adsorbate-free Cu(111), O atom (bonded to C and Si, and to Cu of the surface) of intact adsorbed SiMe3(OMe), adsorbate coverage of 1.14 per nm² by RPBE ΔSCF on r2SCAN+rVV10 geometries (remark: its lab check passed, but had no case like this) -> binding energy of the O 1s photoemission line (zero at the Fermi level, calibrated using one measured line) 532.22 eV
OH-terminated α-cristobalite SiO2(101) bearing 4.9 single Si–OH groups per square nanometer, surface O atom (bonded to Si, and to Al of the adsorbate; 0.3 Å below the adsorbate-free surface's top heavy atom) beside the adsorbed product of the step O-AlMe(OiPr)* + H2O → O-Al(OH)(OiPr)* + CH4 (earlier: AlMe2(OiPr) monomer binds at O-H and loses Me as CH4), adsorbate coverage of 0.61 per nm² by PBEsol ΔSCF on r2SCAN+rVV10 geometries (remark: its lab check passed, but had no case like this; the product may have lower forms) -> O 1s binding energy (referenced to the vacuum level of the adsorbate-free surface, calibrated to one measured line) 536.95 eV, oxygen 1s core-electron binding energy shift (ΔCEBE) from the same level in the substrate -0.99 eV
bare CoSi2(111), ending in a Si-Co-Si trilayer, O atom (bonded to C, and to Si of the surface) of intact adsorbed acetone, coverage 0.91 per nm² by RPBE ΔSCF on r2SCAN+rVV10 geometries (remark: its lab check passed, but had no case like this; a bond of the surface opens) -> binding energy of the O 1s photoemission line (zero at the Fermi level, calibrated using one measured line) 530.67 eV
pristine surface of amorphous InGaZnO4, surface O atom (bonded to Ga, and to Si of the adsorbate; 0.4 Å above the adsorbate-free surface's top heavy atom) beside reacted trisilylamine (split into H8NSi3 (on O and Zn) and H (on Ga)), adsorbate coverage of 0.86 per nm² by PBEsol ΔSCF on r2SCAN+rVV10 geometries (remark: its lab check passed, but had no case like this; one small patch, and a learned potential made the glass; other products may be lower) -> O 1s binding energy (referenced to the vacuum level of the adsorbate-free surface, calibrated to one measured line) 537.19 eV, oxygen 1s core-electron binding energy shift (ΔCEBE) from the same level in the substrate 1.11 eV
clean (110) surface of RuAl, O atom (bonded to H and C) of intact adsorbed hexafluoroacetylacetone (enol), adsorbate coverage of 1.00 per nm² by RPBE ΔSCF on r2SCAN+rVV10 geometries (remark: its lab check passed, but had no case like this) -> binding energy of the O 1s photoemission line (zero at the Fermi level, calibrated using one measured line) 532.70 eV
TiN(111)/o-Hf0.5Zr0.5O2/TiN(111) capacitor with 5.6 excess O atoms/nm², O atom (bonded to 2 Zr at 2.10 to 2.43 Å and 2 Hf at 2.13 to 2.33 Å; 4.0 Å into the orthorhombic Hf0.5Zr0.5O2 from the electrode's outer plane that the polarization points away from) in a stack by r2SCAN ΔSCF (remark: atoms' shifts narrowly missed their lab check; one small model of the interface; the oxide has a head-to-head domain wall; the oxide's binding energies are probably too high) -> oxygen 1s photoelectron binding energy Eb below the Fermi level, calibrated to one experimental reference line 531.59 eV
TiN(111)/m-HfO2(001)/TiN(111) stack, O atom (bonded to 2 Hf at 1.99 to 2.00 Å and 1 Ti at 2.04 Å; 2.1 Å into the monoclinic HfO2(001) from the electrode's outer plane) in a stack by LAK ΔSCF on r2SCAN geometries (remark: atoms' shifts narrowly missed their lab check; one small model of the interface; the oxide's binding energies are probably too high) -> oxygen 1s photoelectron binding energy Eb below the Fermi level, calibrated to one experimental reference line 530.92 eV
clean (100) surface of TiN, O atom (bonded to C, and to Ti of the surface; O-C 1.23 Å, O-surface Ti 2.11 Å) of intact adsorbed Mo(CO)6, adsorbate coverage of 0.86 per nm² by PBEsol ΔSCF on r2SCAN+rVV10 geometries (remark: its lab check passed, but had no case like this) -> binding energy of the O 1s photoemission line (zero at the Fermi level, calibrated using one measured line) 531.84 eV
adsorbate-free Mo(110), O atom (in OH; bonded to H, and to 2 Mo of the surface) of reacted MeSO3H (split into CH3OS (on Mo), O (on Mo) and OH (on Mo)), adsorbate coverage of 0.89 per nm² by RPBE ΔSCF on r2SCAN+rVV10 geometries (remark: its lab check passed, but had no case like this; other products may be lower) -> binding energy of the O 1s photoemission line (zero at the Fermi level, calibrated using one measured line) 531.34 eV
hydroxylated α-Al2O3(0001), with 15.3 bridging OH per nm², surface O atom (bonded to H and 2 Al, and to Al of the adsorbate; donating 2 H bonds to O; 0.1 Å above the adsorbate-free surface's top heavy atom) beside intact adsorbed AlMe2(OiPr), coverage 0.73 per nm² by PBEsol ΔSCF on r2SCAN+rVV10 geometries (remark: its lab check passed, but had no case like this) -> O 1s binding energy (referenced to the vacuum level of the adsorbate-free surface, calibrated to one measured line) 536.41 eV, oxygen 1s core-electron binding energy shift (ΔCEBE) from the same level in the substrate 2.07 eV
gaseous diethoxy(methyl)silane (SiHMe(OEt)2), O atom (bonded to C and Si; one of 2 alike), free molecule by r2SCAN ΔSCF on r2SCAN+rVV10 geometries -> O 1s binding energy (referenced to the vacuum level, calibrated to one measured line) 537.61 eV, ΔBE(O 1s) vs. gas-phase H2O (reference O bonded to 2 H) -2.29 eV, initial-state O 1s chemical shift referenced to O bonded to 2 H atoms in the free H2O molecule -0.41 eV, final-state contribution to the O 1s core-level shift relative to O bonded to 2 H in gas-phase H2O -1.88 eV
hydroxylated monoclinic HfO2(-111) surface (2.3 terminal OH/nm², 2.3 bridging OH/nm²), surface O atom (bonded to 3 Hf, and to Hf of the adsorbate; 1.3 Å below the adsorbate-free surface's top heavy atom) beside the adsorbed product of the step O-Hf(NEt2)3* + H2O → O-Hf(NEt2)2(OH)* + HNEt2 (earlier: Hf(NEt2)4 binds at O-H and loses NEt2 as HNEt2), adsorbate coverage of 0.76 per nm² by r2SCAN ΔSCF on r2SCAN+rVV10 geometries (remark: its lab check passed, but had no case like this; the product may have lower forms) -> O 1s binding energy (referenced to the vacuum level of the adsorbate-free surface, calibrated to one measured line) 535.09 eV, oxygen 1s core-electron binding energy shift (ΔCEBE) from the same level in the substrate -0.12 eV, initial-state contribution to the substrate-referenced oxygen 1s binding-energy shift -0.15 eV, O 1s XPS shift due to final-state effects, measured from the substrate's own peak 0.03 eV
Mo(110)/m-HfO2(010)/Mo(110) MIM structure with 5.6 added oxygen atoms per nm², O atom (bonded to 1 Hf at 2.08 Å and 3 Mo at 2.11 to 2.34 Å; 1.4 Å outside the electrode's outer plane) in a stack by LAK ΔSCF on r2SCAN geometries (remark: atoms' shifts narrowly missed their lab check; one small model of the interface; the oxide's binding energies are probably too high) -> oxygen 1s photoelectron binding energy Eb below the Fermi level, calibrated to one experimental reference line 530.70 eV
adsorbate-free Rh(111), O atom (bonded to C; O-C 1.19 Å) of intact adsorbed dicobalt hexacarbonyl tert-butylacetylene, adsorbate coverage of 1.01 per nm² by RPBE ΔSCF on r2SCAN+rVV10 geometries (remark: its lab check passed, but had no case like this; at best metastable, as a reacted form is lower) -> binding energy of the O 1s photoemission line (zero at the Fermi level, calibrated using one measured line) 531.22 eV
bare Ru(0001), O atom (bonded to C, and to 2 Ru of the surface) of intact adsorbed HCHO, coverage 0.99 per nm² by PBEsol ΔSCF on r2SCAN+rVV10 geometries -> binding energy of the O 1s photoemission line (zero at the Fermi level, calibrated using one measured line) 530.84 eV
Si(100)-p(2×2) (clean, buckled dimers), O atom (bonded to C) of intact adsorbed CO, adsorbate coverage of 0.85 per nm² by r2SCAN ΔSCF on r2SCAN+rVV10 geometries (remark: less sure, as electrons probably drifted into a level that the hole pulls down) -> O 1s binding energy (referenced to the vacuum level of the adsorbate-free surface, calibrated to one measured line) 538.56 eV
gaseous propionic acid (EtCOOH), O atom (bonded to H and C), free molecule by r2SCAN ΔSCF on r2SCAN+rVV10 geometries -> O 1s binding energy (referenced to the vacuum level, calibrated to one measured line) 540.01 eV, ΔBE(O 1s) vs. gas-phase H2O (reference O bonded to 2 H) 0.11 eV, initial-state O 1s chemical shift referenced to O bonded to 2 H atoms in the free H2O molecule 1.25 eV, final-state contribution to the O 1s core-level shift relative to O bonded to 2 H in gas-phase H2O -1.14 eV
bare wurtzite ZnO(10-10), surface O atom (bonded to 3 Zn, and to Hf of the adsorbate; 1.0 Å below the adsorbate-free surface's top heavy atom; one of 2 alike) beside the adsorbed product of the step HfCl3* → HfCl2* + Cl* (earlier: HfCl4 dissociates at its bond to Cl), coverage 0.75 per nm² by r2SCAN ΔSCF on r2SCAN+rVV10 geometries (remark: its lab check passed, but had no case like this; the product may have lower forms) -> O 1s binding energy (referenced to the vacuum level of the adsorbate-free surface, calibrated to one measured line) 535.77 eV, oxygen 1s core-electron binding energy shift (ΔCEBE) from the same level in the substrate 0.31 eV, initial-state contribution to the substrate-referenced oxygen 1s binding-energy shift 0.16 eV, O 1s XPS shift due to final-state effects, measured from the substrate's own peak 0.15 eV
amorphous Ta2O5 with a surface OH density of 4.7 nm⁻², surface O atom (bonded to H and Ta; donating an H bond to O; 1.2 Å below the surface's top heavy atom; one of 3 alike) by HSE06 ΔSCF on r2SCAN+rVV10 geometries (remark: its lab check passed, but had no case like this; one small patch, and a learned potential made the glass; the surface is metastable, as it has a lower form) -> O 1s binding energy (referenced to the vacuum level, calibrated to one measured line) 535.56 eV, oxygen 1s core-electron binding energy shift (ΔCEBE) from the same level in the substrate 0.25 eV
junction of amorphous HfO2 and amorphous SiO2 between TiN(001) slabs with its oxygen content raised by 1.7 atoms per square nanometer, O atom (bonded to 1 Al at 1.86 Å and 2 Hf at 2.07 to 2.09 Å; bonded to the added Al; 1.9 Å into the amorphous HfO2 from the electrode's outer plane) at Al on Ti's site (in the electrode's outer plane against the amorphous HfO2) in a stack by PBEsol ΔSCF on r2SCAN geometries (remark: atoms' shifts narrowly missed their lab check; one small model of the interface; the oxide's binding energies are probably too high) -> oxygen 1s photoelectron binding energy Eb below the Fermi level, calibrated to one experimental reference line 530.77 eV
bare, unpassivated (101) surface of the anatase polymorph of TiO2, O atom (in MoO2; bonded to Mo) of the adsorbed product of the step MoO2Cl* → MoO2* + Cl* (earlier: MoO2Cl2 dissociates at its bond to Cl), adsorbate coverage of 0.86 per nm² by HSE06 ΔSCF on r2SCAN+rVV10 geometries (remark: its lab check passed, but had no case like this; the product may have lower forms) -> O 1s binding energy (referenced to the vacuum level of the adsorbate-free surface, calibrated to one measured line) 536.17 eV, oxygen 1s core-electron binding energy shift (ΔCEBE) from the same level in the substrate 0.53 eV
hydroxylated MgO(111) surface with 13.1 bridging OH groups per nm², surface O atom (bonded to H and 3 Mg, and to Mg of the adsorbate; 0.1 Å above the adsorbate-free surface's top heavy atom; one of 2 alike) beside the adsorbed product of the step O-H* + MgCp2 → O-Mg(C5H5)* + CpH, adsorbate coverage of 1.09 per nm² by PBEsol ΔSCF on r2SCAN+rVV10 geometries (remark: its lab check passed, but had no case like this; the product may have lower forms) -> O 1s binding energy (referenced to the vacuum level of the adsorbate-free surface, calibrated to one measured line) 534.60 eV, oxygen 1s core-electron binding energy shift (ΔCEBE) from the same level in the substrate 2.23 eV
TiN(001)/m-ZrO2(010)/TiN(001) stack with 5.5 extra O atoms per nm², O atom (bonded to 4 Zr at 2.16 to 2.46 Å; 2.8 Å from the defect's centre; 4.4 Å into the monoclinic ZrO2(010) from the electrode's outer plane) at Cl on O's site (2.1 Å into the monoclinic ZrO2(010) from the electrode's outer plane) in a stack by LAK ΔSCF on r2SCAN geometries (remark: atoms' shifts narrowly missed their lab check; one small model of the interface; the oxide's binding energies are probably too high) -> oxygen 1s photoelectron binding energy Eb below the Fermi level, calibrated to one experimental reference line 530.51 eV
HfO2/SiO2 on Si(001) (model 2), mean line of the regular O atoms inside the amorphous HfO2 in a stack by HSE06 ΔSCF (remark: one small model of the interface; includes this model's interface dipole) -> binding energy of the oxygen 1s core level with respect to the top of the silicon valence band, calibrated on one measured line 530.54 eV